DFT results

1. wurtzite AlN with 8.33% Lu on the cation sublattice, (0001) film at -2% biaxial strain, one quasi-random Al44Lu4N48 cell, single domain: DFT-r2SCAN (remark: not checked against measurements) piezoelectric constant e33 1.24 C/m², piezoelectric constant e31 -0.71 C/m², piezoelectric constant e15 -0.44 C/m², piezoelectric constant e31,f of a clamped film -1.10 C/m²
2. (0001) face of SiC (4H polytype) in which every outermost silicon atom carries one hydrogen atom, F atom (in CHF2; bonded to C; one of 2 alike) of reacted CF2 (turned into CHF2 (with H from the slab, on Si)), coverage 1.02 per nm²: HSE06 ΔSCF on r²SCAN+rVV10 geometries (remark: not checked against measurements; other products may be lower) core-level F 1s binding-energy shift (relative to F bonded to C in gaseous CF2) -3.94 eV
3. adsorbed Al(Me-amd)(CH3)2 on NiAl(110) with Al/Ni termination, Me-amd: N,N'-dimethylacetamidinate: r²SCAN+rVV10//rev-vdW-DF2 (remark: the same calculation in rev-vdW-DF2 missed its lab check on binding energies) harmonic free energy of adsorption at 10 Pa (200 °C) 0.16 eV, harmonic free energy of adsorption at 10 Pa (300 °C) 0.50 eV, harmonic free energy of adsorption at 10 Pa (400 °C) 0.84 eV
4. an O vacancy in amorphous InGaZnO4 of low density (4.75 g/cm³), mean over sites, Fermi level at the conduction band minimum, against ½O2: HISS (remark: a learned potential made the glass; not checked against measurements) formation energy (charge +2) 5.15 eV, formation energy (charge 0) 3.66 eV
5. bare Cu(111) slab, surface Cu atom (bonded to 9 Cu, and to Cl of the adsorbate; level with the adsorbate-free surface's top heavy atom; one of 3 alike) beside adsorbed atomic Cl, coverage 1.14 per nm²: r²SCAN on r²SCAN+rVV10 geometries Bader charge of Cu (ground state) 0.13 e, Bader charge of Cu (with the core hole, counting its charge) 0.63 e
6. amorphous indium-zinc oxide (1:1 In:Zn), O vacancy holding one H (charge 0; as H on metal; the missing O was bonded to 2 In and 2 Zn; nearest metals In at 2.0 Å, Zn at 2.1 Å, In at 2.2 Å, Zn at 2.3 Å and Zn at 3.0 Å): HSE06 on r²SCAN geometries (remark: not checked against measurements; a learned potential made the glass; it may ionize in a larger cell; this form is never the stable one in HSE06) standard deviation of the whole ESR pattern from In, Ga and H hyperfine splittings 219.7 mT, standard deviation of the whole ESR pattern from In, Ga and H hyperfine splittings (without the nucleus that adds most) 18.1 mT, participation ratio of the spin (as a share of a cell of about 160 atoms) 0.057
7. a-Si:H with 10 at.% H (H12Si108 model), one HF molecule, at one cell's lowest site, centred 2.89 Å from the nearest atom of the undisturbed glass, closest contact H to Si 2.28 Å: PBE0-D3(BJ) on r²SCAN+rVV10 geometries (remark: not checked against measurements; a learned potential made the glass; for the intact gas, which may also react with the glass) solution energy (from the free gas, negative if bound) -0.16 eV
8. dangling bond on a Ge atom back-bonded to three Ge atoms, with H added, near the interface between Al2O3 and Ge(001), 0.5 Å into the Ge from interface 2, the lower (001) face of Ge against Al2O3: DFT-r2SCAN (remark: one site in one model; a lower structure may be missing; not checked against measurements) passivation reaction energy (negative if exothermic) exchanging atoms with H2 molecules (Fermi level at mid-gap of Ge) -0.41 eV
9. SiH4/NiSi(111) (Ni/Si termination, Cp precoverage 1.9 nm⁻²), 1.54 nm² cell: RPBE//rev-vdW-DF2 (remark: the same calculation in rev-vdW-DF2 missed its lab check on clean surfaces) adsorption energy (negative if bound) 0.05 eV
10. reactant complex of the gas-phase abstraction Ru(EtCp)(dmpd) + OH → Ru(cyclo[C(CH2CH2)CHCHCHCH])(dmpd) + H2O, doublet; dmpd: 2,4-dimethylpentadienyl: ωB97X-D3(BJ) entropy at 298 K and 1 bar relative to the separated reactants -125.8 J/(mol K), Ru-O distance (additional bond between the two reactants) 1.98 Å, Ru-O Mayer bond order (additional bond between the two reactants) 0.82, total Hirshfeld charge on the first reactant's atoms 0.28 e, net spin population on the first reactant's atoms 0.85
11. gas-phase dissociation RuCp(SiH3)(CO)2⁻ → RuCp(CO)2⁻ + SiH3: ωB97M-V//ωB97X-D3(BJ) (remark: not checked against measurements) dissociation energy at 0 K 1.66 eV
12. free pair of neutral chlorine and molybdenum atoms, lowest electronic state found, relative to the separate atoms: scalar-relativistic LDA (remark: not checked against measurements) interaction energy (0.25 Å apart) 7741.4 eV, interaction energy (0.3 Å apart) 5091.7 eV, interaction energy (0.35 Å apart) 3546.8 eV, interaction energy (0.4 Å apart) 2499.1 eV, interaction energy (0.45 Å apart) 1777.0 eV, interaction energy (0.5 Å apart) 1300.7 eV